According to r2SCAN+rVV10, the band of the O-H stretch of hydrogen-bonded OH bonded to two Sr and Ti (4 modes per cell) on hydroxylated tetragonal SrTiO3(001), SrO-ended, with 3.3 OH that bridge two Sr and 3.3 lattice OH per nm² (A_cell = 1.2 nm²) (remark: not checked against measurements; the real surface's full reconstruction is left out) has an infrared intensity (per cell, field normal to the surface) of 1000 km/mol.
According to PBEsol, the band of the bend of CH bonded to two C and Ru (mixed with the C-C stretch of CH bonded to two C and Ru; the 3rd highest in wavenumber of 5 such; 2 modes per cell) at the reacting site after the step O-H* + Ru(EtCp)(dmpd) → O-Ru(EtCp)* + Hdmpd (dmpd = 2,4-dimethylpentadienyl) on α-cristobalite SiO2(101) with 4.9 single silanols per nm² (1.6 nm² cell) (remark: not checked against measurements; the product may have lower forms) has an infrared intensity (per cell, field normal to the surface) of 0.4 km/mol.
At the rev-vdW-DF2 level, the band of the Al-N stretch of NH3 bonded to Al (mixed with the motion of the slab's own bonds; wag of NH2 bonded to Al; 4 modes per cell) on AlN(0001) with three NH2 and one NH3 per four surface Al atoms (one adsorbate on each) (A_cell = 1.0 nm²) (remark: not checked against measurements; the slab has an unscreened polarization field) shows an infrared intensity (per cell, field normal to the surface) of 4.1 km/mol.
According to rev-vdW-DF2, the band of the wag of BH2 bonded to Si (one mode per cell) at the reacting site after the step BH3(g) → BH2* + H* (at the two atoms of one dimer (bare Si and bare Si)) on bare Si(001) slab with the (2×1) reconstruction (A_cell = 2.4 nm²) (remark: not checked against measurements; the product may have lower forms) has an infrared intensity (per cell, field normal to the surface) of 3.7 km/mol.
At the r2SCAN+rVV10 level, the band of the wag of NH2 bonded to Mo (mixed with the Mo-N stretch of NH2 bonded to Mo; one mode per cell) at the reacting site after the step N-MoCl4* + NH3 → N-MoCl3(NH2)* + HCl (earlier: MoCl5 binds at N-H and loses Cl as HCl; one surface proton had also moved) on β-phase Si3N4 (0001) surface with areal densities of 6.0 NH2/nm² and 6.0 NH/nm² (A_cell = 1.5 nm²) (remark: not checked against measurements; the product may have lower forms; less sure, as it couples to atoms that were held) shows an infrared intensity (per cell, field normal to the surface) of 26 km/mol.
According to rev-vdW-DF2, the band of the bend of GeH bonded to three Ge (2 modes per cell) at the reacting site before the step Ge-H* + SiMe3(NMe2) → Ge-SiMe3* + HNMe2 on H-passivated Ge(100)-2×1 surface made up of H–Ge–Ge–H dimers (A_cell = 1.3 nm²) (remark: not checked against measurements) has an infrared intensity (per cell, field normal to the surface) of 0.3 km/mol.
According to PBEsol, the band of the torsion of OH bonded to Hf (mixed with the Hf-O stretch of OH bonded to Hf; one mode per cell) at the reacting site before the step O-H* + SiMe3Cl → O-SiMe3* + HCl on hydroxylated (-111) surface of monoclinic HfO2 with 2.3 terminal OH/nm² and 2.3 bridging OH/nm² (A_cell = 1.3 nm²) (remark: not checked against measurements; rough, from few k-points) has an infrared intensity (per cell, summed over both in-plane directions) of 45 km/mol.
At the PBEsol level, the band of the bend of SiH bonded to two C and Si (the lower in wavenumber of 2 such; one mode per cell) at the reacting site after the step CH3(g) + H* → CH4(g) (at a surface Si atom) on H-covered 3C-SiC(001)-2×1 (A_cell = 1.5 nm²) (remark: not checked against measurements; the product may have lower forms; less sure, as it couples to atoms that were held) shows an infrared intensity (per cell, field normal to the surface) of 0.1 km/mol.
At the PBEsol level, the band of the wag of NH2 bonded to Ga (mixed with the torsion of NH3 bonded to Ga; torsion of NH2 bonded to Ga; the 3rd highest in wavenumber of 3 such; 2 modes per cell) on GaN(0001) with three NH2 and one NH3 per four surface Ga atoms (one adsorbate on each) (A_cell = 1.0 nm²) (remark: not checked against measurements; the slab has an unscreened polarization field; rough, from few k-points) shows an infrared intensity (per cell, summed over both in-plane directions) of 350 km/mol.
According to PBEsol, the band of the bend of GeH bonded to Ge and two Si (mixed with the bend of GeH bonded to two Ge and Si; 4 modes per cell) on (2×1)-reconstructed Si0.5Ge0.5(100) surface with each dimer atom capped by a single H (A_cell = 1.2 nm²) (remark: not checked against measurements; one random arrangement of the alloy) has an infrared intensity (per cell, field normal to the surface) of 0.6 km/mol.